## HfTi3Ta [P-1]
r2SCAN results
theoretical band gap: 0.00 eV

## Ba3NiTa2O9 [P-3m1]
r2SCAN+U results
theoretical band gap: 3.96 eV

## C15H12CrN2O2S2 [P-1]
HSE06 results
theoretical band gap: 3.05 eV

## C11H9N5O8 [Cc]
HSE06 results
theoretical band gap: 2.52 eV

## FrAg2AuS2 [C2/m]
HSE06 results
theoretical band gap: 2.57 eV

## Cd2Sn2As3P [C2]
GW (G0W0 from HSE06) results
theoretical band gap: 0.59 eV

## Pb2B2O5 [P1]
HSE06 results
theoretical band gap: 3.76 eV

## C6H6S6 [P21/c]
HSE06 results
theoretical band gap: 3.34 eV

## Zr3Co2PdAl3 [P-62m]
r2SCAN results
theoretical band gap: 0.00 eV

## BaAgF4 [Cmcm]
HSE06 results
theoretical band gap: 0.00 eV

## TaFe4In [F-43m]
HSE06 results
theoretical band gap: 0.00 eV

## LiTb2FeO6 [R-3]
HSE06 results
remark: 4f levels left out
theoretical band gap: 2.61 eV

## CeDyS3 [Pnma]
HSE06 results
remark: 4f levels left out
theoretical band gap: 1.50 eV

## Na3YBr6 [P2_1/c]
HSE06 results
theoretical band gap: 5.54 eV

## CsPbI2F [P4/mmm]
HSE06 results
theoretical band gap: 2.20 eV

## Cs2La2Ti3O10 [Fmm2]
HSE06 results
theoretical band gap: 3.54 eV